DFT results

When K2UTe3 (C2/m, monoclinic) is calculated with r2SCAN+rVV10, the electrons per atom (filled shells, K 3p) is 6.0, the band centre from the valence band top (filled shells, K 3p) is -13.97 eV, the electrons per atom (filled shells, U 6d) is 2.4, the electrons per atom (filled shells, U 5f) is 2.9, the band centre from the valence band top (filled shells, U 5f) is -0.67 eV and the electrons per atom (filled shells, Te 5s) is 1.7.
We ran r²SCAN on RbCu4Se3 (P4/mmm) and found that its interband ε2 (0.5 eV) is 10, its interband ε2 (0.75 eV) is 2.7, its interband ε2 (1 eV) is 2.3, its interband ε2 (1.25 eV) is 1.6, its interband ε2 (1.5 eV) is 1.6 and its interband ε2 (2 eV) is 1.8.
When C13H10O4S2 (P2_1/m, monoclinic) is calculated with r2SCAN+rVV10, the electron effective mass is 3.00 electron masses.
We ran r2SCAN+U on MnB2S4O16 (P2_1/c, monoclinic) and found that its mean Bader charge (Mn) is 1.70 e, its mean Bader charge (B) is 2.46 e, its mean Bader charge (S) is 4.09 e and its mean Bader charge (O) is -1.44 e.